DFT results

| Crystal | System | Theory | Remark | Result |
|---|---|---|---|---|
| Mn at the Σ3 (112) coherent twin (symmetric tilt about [1-10]) in bcc Mo | substituting for Mo, 1.37 solute atoms per nm² | r2SCAN + Landauer transport | this method missed its lab check on pure metals' clean boundaries; the functionals differ widely on the added resistance; what a magnetic solute adds depends strongly on the functional; the functionals differ on the solute's moment; may not be converged | impurity-induced excess boundary resistance (resistance × area) 0.052 fΩ m²; area-specific resistance 0.712 fΩ m²; mean electron reflection probability 46.1 %; Landauer G/A 0.6471 ×10¹⁵ S/m² |
| interstitial O at the Σ7 (321)[-111] symmetric tilt grain boundary in CsCl-type RuAl | 3.0 solute atoms per nm² | r2SCAN + Landauer transport | this method missed its lab check on pure metals' clean boundaries; may not be converged | impurity-induced excess boundary resistance (resistance × area) 0.040 fΩ m²; area-specific resistance 1.16 fΩ m²; mean electron reflection probability 61.2 %; Landauer G/A 0.5303 ×10¹⁵ S/m² |
| interstitial H at an asymmetric Σ75 (3 -4 0)/(2 -11 10) GB in fcc Cu, 52.2° | site ranked 137 of 151 from the most stable by a learned potential, 1.04 solute atoms per nm² | PBEsol + Landauer transport | the same calculation in r2SCAN missed its lab check on pure metals' clean boundaries | impurity-induced excess boundary resistance (resistance × area) 0.026 fΩ m²; area-specific resistance 0.221 fΩ m²; mean electron reflection probability 20.5 %; Landauer G/A 0.9290 ×10¹⁵ S/m² |
| interstitial-site O at the 22° asymmetric boundary joining (10 -9 -1 7) and (5 -11 6 7) grain surfaces in Ru (hcp) | site ranked 55 of 136 from the most stable by a learned potential, 0.84 solute atoms per nm² | r2SCAN + Landauer transport | this method missed its lab check on pure metals' clean boundaries | impurity-induced excess boundary resistance (resistance × area) -0.008 fΩ m²; area-specific resistance 0.654 fΩ m²; average electron reflection coefficient, incident from the (10 -9 -1 7) grain 50.4 %; average electron reflection coefficient, incident from the (5 -11 6 7) grain 51.6 %; Landauer G/A 0.7792 ×10¹⁵ S/m² |
| substitutional Mg on Ni sites at the Σ3 (112)[1-10] STGB in CsCl-structured NiAl | 1.24 solute atoms per nm² | LAK + Landauer transport | the same calculation in r2SCAN missed its lab check on pure metals' clean boundaries; may not be converged | impurity-induced excess boundary resistance (resistance × area) 0.040 fΩ m²; area-specific resistance 0.346 fΩ m²; mean electron reflection probability 26.6 %; Landauer G/A 0.7676 ×10¹⁵ S/m² |
| Mn substituting for Ni at the (110) twin boundary in MnP-type NiSi | 1.47 solute atoms per nm² | PBEsol + Landauer transport | the same calculation in r2SCAN missed its lab check on pure metals' clean boundaries; the functionals differ widely on the added resistance; what a magnetic solute adds depends strongly on the functional; the functionals differ on the solute's moment; may not be converged | impurity-induced excess boundary resistance (resistance × area) 0.31 fΩ m²; area-specific resistance 1.46 fΩ m²; mean electron reflection probability 47.4 %; Landauer G/A 0.3246 ×10¹⁵ S/m² |
| Si-doped Σ3 (111)[1-10] coherent twin grain boundary of fcc Rh | substituting for Rh, 5.33 solute atoms per nm² | LAK + Landauer transport | the same calculation in r2SCAN missed its lab check on pure metals' clean boundaries; may not be converged | impurity-induced excess boundary resistance (resistance × area) 0.312 fΩ m²; area-specific resistance 0.379 fΩ m²; mean electron reflection probability 45.8 %; Landauer G/A 1.208 ×10¹⁵ S/m² |
| interstitial B at the Σ3 (112)[1-10] symmetric tilt grain boundary in fluorite CoSi2 | 0.96 solute atoms per nm² | LAK + Landauer transport | the same calculation in r2SCAN missed its lab check on pure metals' clean boundaries; may not be converged | impurity-induced excess boundary resistance (resistance × area) 0.13 fΩ m²; area-specific resistance 1.93 fΩ m²; mean electron reflection probability 60.9 %; Landauer G/A 0.3152 ×10¹⁵ S/m² |